Computed values

- La2ZnIn (P4/mmm): r²SCAN interband ε2 (0.5 eV) 28, interband ε2 (0.75 eV) 29, interband ε2 (1 eV) 36, interband ε2 (1.25 eV) 38, interband ε2 (1.5 eV) 30, interband ε2 (2 eV) 23
- SrMn(SeO3)2 (P2_1/c): r2SCAN+U largest spin moment within a sphere 4.18 μB, best other order less best altermagnet -3.9 meV per magnetic atom
- CaEuPd4Tl2 (P-6m2): r²SCAN quadrupole coupling size (Eu) 154 MHz, highest NQR line (Eu) 46.1 MHz, field gradient Vzz (Tl) 38.9 ×10²¹ V/m², field gradient's asymmetry (Tl) 0.00
- AgFeGe2O6 (C2/c): r2SCAN+U electron density of states mass 14 m_e, effective density of conduction states at 300 K 1.3e+21 per cm³, distance to the next conduction band of its spin 0.00 eV, hole mass 10 m_e, hole density of states mass 11 m_e, effective density of valence states at 300 K 9.2e+20 per cm³
- calcium gallate (Ama2): r²SCAN mean Bader charge (Ca) 1.65 e, mean Bader charge (Ga) 1.90 e, mean Bader charge (O) -1.36 e
- Tl4TiS4 (P21/c): r2SCAN+rVV10 energy of formation -0.83 eV/atom
- LaCu4Al (Cmmm): r²SCAN nearest neighbours (Cu–Al) 2.55 Å, nearest neighbours (Cu–Cu) 2.57 Å, nearest neighbours (La–Cu) 2.96 Å
- Ca2MgIr3Ge4 (P-4m2): r²SCAN unscreened plasma energy of free electrons 4.24 eV, least unscreened plasma energy over polarisations 2.84 eV, lowest plasmon 16.77 eV, plasmonic quality −ε1/ε2 at 633 nm 0.88, sunlight absorbed by an opaque piece 36 %, daylight through a 10 nm film 40 %
- Cu4AuZn3 (Pmma): r²SCAN volume 13.0 Å³/atom
- Hf3Zr3CuSb2 (P-62m): r²SCAN electrons per atom (filled shells, Sb 5s) 1.4, band centre from the Fermi level (filled shells, Sb 5s) -10.41 eV, electrons per atom (filled shells, Sb 5p) 3.6, band centre from the Fermi level (filled shells, Sb 5p) -3.80 eV
- Y4Bi3P (Cmmm): r2SCAN+rVV10 elastic constant (C44) 29.7 GPa, elastic constant (C55) 68.8 GPa, elastic constant (C66) 29.2 GPa
- CoAlPaO6 (P312): r2SCAN+U volume 10.8 Å³/atom